Calculated properties

When RePd12 [Im-3] is calculated with HSE06, the bulk modulus is 166 GPa.

We ran MACE-MPA-0 (machine-learned potential) on N1 Zr4 [Cmce, no. 64] and found that its bulk modulus is 114 GPa.

We ran r2SCAN on Mg7Ga [P-6m2] and found that its bulk modulus is 43 GPa.

When CuFePb [P4/nmm] is calculated with PBEsol, the bulk modulus is 95 GPa.